{"formula": "amorphous sp²-bonded BN", "case": "one Kr atom, at one cell's lowest site, centred 3.13 Å from the nearest atom of the undisturbed glass, closest contact Kr to B 3.16 Å", "xc": "r2SCAN on r2SCAN+rVV10 geometries", "remark": "not checked against measurements; the glass is a bond-switching model", "solution energy (from the free gas, negative if bound) [eV]": 0.08}
{"formula": "gas-phase reaction CrCl4 → CrCl3 + Cl", "xc": "a collision-limit estimate on ωB97M(2)//PBE0-D3(BJ)", "remark": "not checked against measurements", "log10 of an upper bound on the high-pressure rate constant in s⁻¹ (200 °C)": -12.9, "log10 of an upper bound on the high-pressure rate constant in s⁻¹ (300 °C)": -7.7, "log10 of an upper bound on the high-pressure rate constant in s⁻¹ (400 °C)": -4.0}
{"formula": "an In dangling bond (backed by two As and one O) near the interface of HfO2 on In-terminated InAs(001)", "case": "0.3 Å into the InAs from interface 1, the upper cation-terminated (001) face of InAs against HfO2, total charge +1, reaction: In-H + H in a bond of the channel → bare In + H2", "xc": "HSE06", "remark": "one path at one site in one model; the bonds that change differ from those named; not checked against measurements", "forward barrier [eV]": 0.79, "reverse barrier [eV]": 0.91, "reaction energy (final less initial state) [eV]": -0.11}
{"formula": "bare Mo(110)", "case": "Cl atom (bonded to 3 Mo of the surface) of the adsorbed product of the step TaCl5 → TaCl4* + Cl*, coverage 0.89 per nm²", "xc": "r2SCAN on r2SCAN+rVV10 geometries", "remark": "the product may have lower forms", "Bader charge of Cl (ground state) [e]": -0.64, "Bader charge of Cl (with the core hole, counting its charge) [e]": -0.11, "adsorbate's gain of Bader electrons with the core hole (which overstates the charge transfer)": 0.55}
{"formula": "Ge–Si bond cleavage in GeH(SiH3)2-SiH3 (a cluster model of SiGe) by F⁻ in aqueous solution", "case": "direct reaction in 1 M etchant without forming an adduct, 3 extra explicit solvent waters", "xc": "B3LYP-D4/C-PCM", "remark": "this method missed its lab check; ωB97M-V's barriers for Ge and SiGe are far above those from measured etch rates", "Gibbs energy rise at 25 °C (between the two points that set ωB97M-V's barrier) [kJ/mol]": 182.1}
{"formula": "the gas-phase reaction SiH3(NMe2) + NH3 → SiH3(NH2) + HNMe2", "xc": "transition-state theory on ωB97M-V//PBE0-D3(BJ)", "remark": "not checked against measurements; the barrier from the reactants' complex may be much higher", "log10 of the rate per molecule in s⁻¹ under 100 Pa of the co-reactant (200 °C)": -10.3, "log10 of the rate per molecule in s⁻¹ under 100 Pa of the co-reactant (300 °C)": -8.2, "log10 of the rate per molecule in s⁻¹ under 100 Pa of the co-reactant (400 °C)": -6.7}
{"formula": "the aqueous cleavage of the B-N bond of B(NH2)(OH)-NHB(NH2)2 (a cluster model of boron nitride) by OH⁻", "case": "3 further explicit waters, etchant at 1 mol/L, associative path", "xc": "DLPNO-CCSD(T)/CBS//B3LYP-D4 plus ωB97M-V/SMD solvation", "remark": "this method missed its lab check; the change with temperature is unreliable", "log10 of the Eyring rate per bond in s⁻¹ (80 °C, 1 mol/L of etchant)": -1.8}
{"formula": "Cu(111) surface, no adsorbates or surface termination groups", "case": "reaction SiH4 → SiH3* + H* (dissociative adsorption), cell cross-section 0.88 nm² parallel to the surface", "xc": "RPBE//r2SCAN+rVV10", "remark": "r2SCAN+rVV10 missed its lab check on barriers", "activation barrier (from the adsorbed state) [eV]": 0.02, "transition-state energy (relative to the separated reactants) [eV]": 0.47, "reverse barrier [eV]": 0.51, "overall barrier (largest rise from any state to a later one) [eV]": 0.47}
{"formula": "a-InGaZnO4 at a low density of 5.24 g/cm³", "case": "H atom (neighbours Zn at 1.64 Å (which has 3 O), In at 1.96 Å (5 O); nearest O at 2.74 and 2.74 Å) at interstitial H (charge -1; as H on metal; nearest metals Zn at 1.6 Å, In at 2.0 Å, Ga at 2.9 Å, Ga at 3.1 Å and In at 3.3 Å)", "xc": "r2SCAN", "remark": "such values missed their lab check, which had only other elements; a learned potential made the glass; usually not the lowest form at this charge", "quadrupole coupling C_Q of ²H [MHz]": 0.063, "field-gradient asymmetry η": 0.32}
{"formula": "Pca21-phase HfO2 doped with 3.12% Y and 3.12% Gd (cation-site basis) and containing 1.56% compensating O vacancies (O-site basis)", "case": "zero pressure, one Hf30YGdO63 SQS", "xc": "HSE06 on r2SCAN+rVV10 geometries", "remark": "not checked against measurements; 4f levels left out", "calculated band gap (counting any defect levels) [eV]": 4.91}
{"formula": "a-InGaO (In:Ga = 2:1)", "case": "O atom (bonded to 4 In at 2.17 to 2.47 Å), no defects, quench #1", "xc": "HSE06 on r2SCAN geometries", "remark": "such values missed their lab check; a learned potential made the glass", "quadrupole coupling C_Q of ¹⁷O [MHz]": -2.24}
{"formula": "[WO(O2)(OH)2(H2O)2](aq) ⇌ [WO2(O2)(OH)]⁻(aq) + 2 H2O + H⁺(aq)", "case": "ligand, in any protonation state: peroxide", "xc": "DLPNO-CCSD(T)/CBS//B3LYP-D4 plus ωB97M-V/SMD solvation with no outer waters and a literature proton hydration energy", "remark": "the same calculation in ωB97M-V/SMD missed its lab check; the method's mean absolute error on like measurements is 4.4 log units", "pKa at 25 °C": -1.9}
{"formula": "reaction ScBr* + H* → Sc* + HBr* on Al/Sc-terminated Al3Sc(111)", "xc": "r2SCAN+rVV10//rev-vdW-DF2", "remark": "the same calculation in rev-vdW-DF2 missed its lab check; no saddle, and the path may rise further", "energy of the proposed path's top above the separately adsorbed reactants [eV]": 3.28}
{"formula": "CH3Cl* on Ru(0001)", "xc": "rev-vdW-DF2", "remark": "this method missed its lab check on binding energies", "harmonic free energy of adsorption at 10 Pa (200 °C) [eV]": 0.44, "harmonic free energy of adsorption at 10 Pa (300 °C) [eV]": 0.66, "harmonic free energy of adsorption at 10 Pa (400 °C) [eV]": 0.87}
{"formula": "(Y, Ta) co-doped monoclinic HfO2 (P21/c) with 3.12% Y and 3.12% Ta on the cation sites", "case": "zero pressure, one Hf30YTaO64 SQS", "xc": "PBEsol", "remark": "not checked against measurements", "energy relative to the polar Pca21 phase [meV per formula unit]": -57.5}
{"formula": "rock-salt MgO supercell with 2 of its 16 Mg atoms replaced by Be", "case": "one special quasirandom structure, (111) epitaxial film, biaxial misfit strain +1%, P1", "xc": "r2SCAN+rVV10", "remark": "not checked against measurements", "mean bond length of Be [Å]": 1.622, "shortest bond of Be [Å]": 1.590, "effective coordination number of Be": 3, "largest displacement of Be from its ideal site [Å]": 0.82, "mean bond length of Mg [Å]": 2.093, "shortest bond of Mg [Å]": 1.992}
{"formula": "gaseous Zr(MeCp)(OMe)", "case": "name: methoxo(methylcyclopentadienyl)zirconium", "xc": "ωB97M-V without VV10//ωB97X-D3(BJ)", "remark": "not checked against measurements", "mean static electronic polarizability [Å³]": 21.9}
{"formula": "adsorbed PH3 on clean AlN(10-10)", "case": "1.08 intact molecules per nm²", "xc": "r2SCAN+rVV10", "shortest bond from adsorbate P to surface Al [Å]": 2.51, "largest change in P-H bond length on adsorption [Å]": -0.015}
{"formula": "CO-for-Se substitution in a suspended 2H-WSe2 monolayer", "xc": "HSE06", "most stable charge with Fermi level in mid gap [e]": 0.00, "highest stable charge [e]": 0.00, "lowest stable charge [e]": -1}
{"formula": "SiH2N(C(CH3)(NCH3))(CH3) adsorbed on Si-terminated MnP-type RhSi(011) (axes b < a < c)", "xc": "rev-vdW-DF2", "shortest bond from adsorbate N to surface Si [Å]": 1.86, "shortest bond from adsorbate Si to surface Rh [Å]": 2.33, "shortest bond from adsorbate Si to surface Si [Å]": 2.84, "shortest bond from adsorbate H to surface Rh [Å]": 1.71, "longest C-N bond length within the adsorbate [Å]": 1.47, "C-C bond length within the adsorbate [Å]": 1.50}
{"formula": "a free-standing (101) film of 5 cation layers cut from tetragonal (P42/nmc) Hf0.5Zr0.5O2", "case": "indexed on a 3.6 × 3.6 × 5.2 Å cell, Hf and Zr in alternate planes, with 2 H2O taken up on each face per 45 Å² cell", "xc": "LDA on r2SCAN+rVV10 geometries", "remark": "not checked against measurements", "energy of the crystal that it was cut from relative to the bulk monoclinic (P21/c) phase [meV per cation]": 84.7}
{"formula": "YNiAl2", "sg": "Cmcm", "case": "r2SCAN-optimized geometry with lattice parameters a < c < b", "xc": "HSE06", "mean Fermi velocity [×10⁵ m/s]": 6.63}
{"formula": "the gas-phase dissociation FeBr(CO)4 → FeBr(CO)3 + CO", "xc": "ωB97M-V//ωB97X-D3(BJ)", "remark": "not checked against measurements; a ground state's spin is unsure", "bond dissociation energy at 0 K [eV]": 0.89}
{"formula": "alpha-alumina", "sg": "R-3c", "case": "F–vacancy defect pair (F(O)–V(O)), charge -1, atom: Al with 3 O at 1.96 to 2.12 Å and 1 Al at 2.46 Å, 1.2 Å from the defect", "xc": "PBEsol ΔSCF on r2SCAN geometries", "remark": "such values missed their lab check, which had only other elements", "core-level Al 2p binding-energy shift (relative to the perfect crystal) [eV]": -2.44}